Calculated properties

Al₁₆Ni₇Ti₆ in Fm-3m, cobalt-on-nickel substitution (site 1 of 2), 1-in-7 replacement | GGA-PBEsol | electronic DOS in a window of about ±0.4 eV centered on the Fermi energy: 0.415 states/eV per atom
AlIn₅N₃As₃ in Cm | r²SCAN | a-axis length: 14.57 Å | cell length b: 3.881 Å | cell length c: 8.784 Å
CuPt-ordered InGaSb2 in R3m, (11-20) surface, 6.7 Å film | DFT-LDA (remark: doubtful: it includes the strain energy of another functional's geometry) | surface energy: 0.57 J/m2
Al₃MnY₃Ge₂ in P-62m | SevenNet-0 (machine-learned potential) | C44: 36.15 GPa | ν_VRH: 0.337 | longitudinal acoustic velocity (polycrystalline average): 4.739 km/s | transverse elastic wave velocity in the polycrystal: 2.353 km/s | Debye temperature from elastic constants: 290.6 K
Zn₆Nb₂Ti in P6/mmm | r²SCAN | electronic DOS in a window of about ±0.2 eV centered on the Fermi energy: 0.481 states/eV per atom
Ga₂Ni₂Ba in I4/mmm, (1 0 0) face, 10.4 Å thick film | HSEsol | WF: 3.23 eV
NiFe₄Mn in Amm2 | PET-OMat-S (machine-learned potential) | lowest zone-centre optic mode frequency (negative when imaginary): 113.0 1/cm
ScZrCoSi2 in C2/m | optB88-vdW | electronic DOS in a window of about ±0.4 eV centered on the Fermi energy: 0.613 states/eV per atom
Mn₆V₅Ge in Cmmm | GGA-PBEsol | magnetic moment per atom: 0.06 μB/atom
rubidium bisulfide in R3m, (11-20) face, 7.7 Å thick film | HSE | calculated lowest direct bandgap: 3.779 eV
PdRb₂F₂Cl₂ in Pmm2, neutral chlorine vacancy, 28-atom cell, chemical potentials of the pure elements | DFT-LDA (remark: doubtful: it includes the strain energy of another functional's geometry) | ΔE_f: 3.03 eV
SrMgAgAl2 in Imm2 | mBEEF | electronic DOS in a window of about ±0.4 eV centered on the Fermi energy: 0.445 states/eV per atom
Cu₃Ag in P4/nmm, (0 0 1) face, 13.7 Å thick film | r²SCAN | surface energy: 0.96 J/m2
Mg3Cd2Zn3S8 in Pm | B3PW91 | calculated largest gap near E_F: 3.296 eV | calculated HOMO-LUMO energy gap ΔE_HL: 3.296 eV
ZrSHCl in R3m | DFT-LDA | calculated largest gap near E_F: 1.977 eV | calculated HOMO-LUMO energy gap ΔE_HL: 1.977 eV
GaAgAu₂Ba in I-4m2, (1 0 0) face, 6.7 Å thick film | GGA-PBEsol | WF: 3.60 eV
Al₆IrSi₂ in P31m, ruthenium-on-iridium substitution, 1-in-6 replacement | v2-sregTM (remark: doubtful) | electronic DOS in a window of about ±0.4 eV centered on the Fermi energy: 0.259 states/eV per atom
lead(II) titanate in C2/m, (0 1 0) face, 7.6 Å thick film | GGA-PBEsol | ionization energy: 5.10 eV [measured: PbTiO3 (P4mm): ionisation energy = 6.9 eV (valence band maximum relative to vacuum)]
Co₄IrFe in Pmmm, (1 1 0) face, 6.2 Å thick film | HSE (remark: not the ground state) | calculated energy band gap: 0.00 eV
CoFeLa₂O₆ in R-3 | GGA-PBEsol (remark: without LO-TO splitting) | highest-frequency Γ mode without LO–TO splitting: 602 1/cm
ZnMg₂S₂Se in Cmc2₁ | vdW-DF2 | electron effective mass: 0.21 m_e
ScZnGaAl in Pmmm, neutral Al-on-Sc antisite, 32-atom cell | BEEF-vdW | electronic DOS in a window of about ±0.4 eV centered on the Fermi energy: 0.362 states/eV per atom
La2Zr2O5Te2 in I4/mmm, (101) surface, 12.2 Å film | r²SCAN | ionization energy: 3.40 eV
ReMo₂S₄Se₂ in Cm | r2SCAN+D3(BJ) | formation energy from the elements: -0.73 eV/atom
InNiPdY in F-43m, (1 1 0) face, 4.6 Å thick film | GGA-PBEsol | electronic DOS in a window of about ±0.2 eV centered on the Fermi energy: 0.537 states/eV per atom
Al₂GaIn₃As₆ in Pm, zinc-on-aluminum substitution (site 2 of 2), 1-in-4 replacement | r²SCAN | substitution energy E_sub: 1.20 eV
WNb₂Zr₂C₅ in Cm, neutral zirconium vacancy (site 1 of 2), 30-atom cell, chemical potentials of the pure elements | MACE-MPA-0 (machine-learned potential) | ΔE_f: 5.88 eV
ScYCS in R3m, (11-20) face, 7.1 Å thick film | WC (remark: doubtful: it includes the strain energy of another functional's geometry) | surface energy: 1.72 J/m2
Pt₂RhRu₃ in P3m1, (11-20) face, 4.1 Å thick film | r²SCAN | nearest-neighbor distance averaged over all atoms: 2.479 Å | film thickness (nucleus to nucleus): 2.722 Å | min. internuclear distance: 2.362 Å
Zn₄CdTe₅ in Cm, (0 1 0) face, 4.3 Å thick film | r2SCAN+D4 | ionization energy: 5.58 eV
SnYSe₂O in P4/nmm | HSE06+D3(BJ) | electronic DOS in a window of about ±0.4 eV centered on the Fermi energy: 0.117 states/eV per atom
Ta₄N₅ in I4/m, boron-on-nitrogen substitution (5-fold site), 1-in-20 replacement | r²SCAN | substitution energy E_sub: 2.13 eV